Simulation summary

LDA run on (010)-oriented monoclinic Ba2Br2CN2 surface (space group C2/m), 9.2 Å thick finished: conduction band minimum below the vacuum level = 1.58 eV
HSEsol run on (100)-oriented orthorhombic CrF8Mn2Sr surface (space group Cmmm), 3.5 Å thick (remark: not the ground state) finished: conduction band minimum below the vacuum level = 3.55 eV
r2SCAN run on (100)-oriented orthorhombic AsBa4Br5 surface (space group Immm), 9.7 Å thick finished: conduction band minimum below the vacuum level = 1.79 eV
HSE06 run on AsCoV, (110) film, thickness: approx. 8 Å, indexing: ordered cell, substitution: Ir for outermost Co finished: conduction band minimum below the vacuum level = 4.67 eV
r2SCAN run on (100)-oriented orthorhombic S2TeZn3 surface (space group Imm2), 9.9 Å thick finished: conduction band minimum below the vacuum level = 3.30 eV
HISS run on (11-20)-oriented trigonal ordered Ga0.25Al0.75P0.75As0.25 surface (space group P3m1), 5.8 Å thick finished: conduction band minimum below the vacuum level = 4.27 eV
HSEsol+SOC run on RbNaMgO2, (001) film, about 9 Å thick (on the ordered crystal's own axes) finished: conduction band minimum below the vacuum level = 1.35 eV
vdW-DF-cx run on (110)-oriented orthorhombic H6PtSr2 surface (space group Cmce), 7.7 Å thick finished: conduction band minimum below the vacuum level = 1.68 eV